Simulation summary

compound, functional, shortest bond from adsorbate Ta to surface N [Å], shortest bond from adsorbate Ta to surface Ta [Å], shortest bond from adsorbate N to surface Ta [Å], longest Ta-N bond length within the adsorbate [Å], C-N bond length within the adsorbate [Å]
Ta(HN(CH3)2)(NH2) adsorbed on N-terminated ε-TaN(10-11), rev-vdW-DF2, 2.03, 2.83, 2.44, 2.29, 1.48